Calculated properties

At the r2SCAN ΔSCF on r2SCAN+rVV10 geometries level, an O atom (bonded to Ru, and to La of the surface; one of 3 alike) of intact adsorbed RuO4 on clean h-La2O3(0001) surface (adsorbed at an areal density of 0.83/nm²) (remark: not checked against measurements) shows an initial-state part of the O 1s shift (relative to O bonded to Ru in gaseous RuO4) of -1.42 eV. According to r2SCAN ΔSCF on r2SCAN+rVV10 geometries, a surface O atom (bonded to H, O and Hf; accepting an H bond from O; 0.8 Å above the adsorbate-free surface's top heavy atom) beside reacted XeF2 (split into Xe (with no bond to the surface) and 2 × F (on Hf)) on hydroxylated monoclinic HfO2(001), with 7.6 bridging OH per nm² (coverage 0.95 per nm²) (remark: its lab check passed, but had no case like this; other products may be lower) has an initial-state part of the O 1s shift (relative to the substrate's own line) of 3.92 eV. According to r2SCAN ΔSCF on r2SCAN+rVV10 geometries, a surface O atom (bonded to H and Si, and to Fe of the adsorbate; level with the adsorbate-free surface's top heavy atom) beside the adsorbed product of the step O-H* + Fe(iPr-amd)2 → O-Fe(iPr-amd)* + HiPr-amd (iPr-amd = N,N'-diisopropylacetamidinato) on OH-terminated α-cristobalite SiO2(101) bearing 4.9 single Si–OH groups per square nanometer (adsorbed at an areal density of 0.61/nm²) (remark: its lab check passed, but had no case like this; the product may have lower forms) has an initial-state part of the O 1s shift (relative to the substrate's own line) of 0.94 eV.